First-principles data

LaZnNTe [Pna21], gap: HSE06, wavelength: 589, thickness: 500 | r²SCAN with independent particles and HSE06's gap, where absorption reaches 1 per μm (remark: by direct transitions alone, 0.35 eV above the indirect gap) | photon energy at α = 1 × 10⁴ cm⁻¹ 2.38 eV
Na4SrP2 [R-3m], gap: HSE06, wavelength: 589, thickness: 500 | r²SCAN with independent particles and HSE06's gap, where absorption reaches 1 per μm | photon energy at α = 1 × 10⁴ cm⁻¹ 1.64 eV
Pb2ZrVO6 [I4mm], gap: HSE06, wavelength: 589, thickness: 500 | r²SCAN+U with independent particles and HSE06's gap, where absorption reaches 1 per μm (remark: by direct transitions alone, 0.16 eV above the indirect gap) | photon energy at α = 1 × 10⁴ cm⁻¹ 3.32 eV
spinel magnesium indium selenide, gap: G0W0, wavelength: 589, thickness: 500 | r²SCAN+rVV10 with independent particles and G0W0's gap, where absorption reaches 1 per μm (remark: 0.42 eV above the gap) | photon energy at α = 1 × 10⁴ cm⁻¹ 2.50 eV
LaScSe3 [Pnma], gap: HSE06, wavelength: 589, thickness: 500 | r²SCAN+rVV10 with independent particles and HSE06's gap, where absorption reaches 1 per μm | photon energy at α = 1 × 10⁴ cm⁻¹ 2.41 eV
Ba3GaSnH5 [R3m], gap: HSE06, wavelength: 589, thickness: 500 | r²SCAN with independent particles and HSE06's gap, where absorption reaches 1 per μm (remark: by direct transitions alone, 0.45 eV above the indirect gap) | photon energy at α = 1 × 10⁴ cm⁻¹ 1.47 eV
LuGaO3 [P63/mmc], gap: HSE06, wavelength: 589, thickness: 500 | r²SCAN with independent particles and HSE06's gap, where absorption reaches 1 per μm (remark: by direct transitions alone, 0.36 eV above the indirect gap) | photon energy at α = 1 × 10⁴ cm⁻¹ 4.60 eV
NaSn3SbTe5 [R3m], gap: HSE06, wavelength: 589, thickness: 500 | r²SCAN+rVV10 with independent particles and HSE06's gap, where absorption reaches 1 per μm | photon energy at α = 1 × 10⁴ cm⁻¹ 0.48 eV
Sc(SO4)Br [C2/c], gap: HSE06, wavelength: 589, thickness: 500 | r²SCAN+rVV10 with independent particles and HSE06's gap, where absorption reaches 1 per μm | photon energy at α = 1 × 10⁴ cm⁻¹ 5.08 eV
LaCuS2 [P21/c], gap: HSE06, wavelength: 589, thickness: 500 | r²SCAN with independent particles and HSE06's gap, where absorption reaches 1 per μm | photon energy at α = 1 × 10⁴ cm⁻¹ 2.28 eV
NaAg(NO2)2 (sodium silver nitrite) [Cm], gap: HSE06, wavelength: 589, thickness: 500 | r²SCAN with independent particles and HSE06's gap, where absorption reaches 1 per μm (remark: by direct transitions alone, 0.03 eV above the indirect gap) | photon energy at α = 1 × 10⁴ cm⁻¹ 3.48 eV
LiAg2IrF6 [R-3], gap: HSE06, wavelength: 589, thickness: 500 | r²SCAN with independent particles and HSE06's gap, where absorption reaches 1 per μm (remark: by direct transitions alone, 0.53 eV above the indirect gap) | photon energy at α = 1 × 10⁴ cm⁻¹ 3.58 eV